LaCeHgO2 (I4mm)
functional: r2SCAN meta-GGA
average Bader volume per La atom: 21.1 Å3
average Bader volume per Ce atom: 20.4 Å3
average Bader volume per Hg atom: 39.6 Å3
average Bader volume per O atom: 13.8 Å3

magnesium cadmium chloride MgCd5Cl12 (C2/m)
functional: r²SCAN+rVV10
average Bader volume per Mg atom: 5.6 Å3
average Bader volume per Cd atom: 15.7 Å3
average Bader volume per Cl atom: 29.2 Å3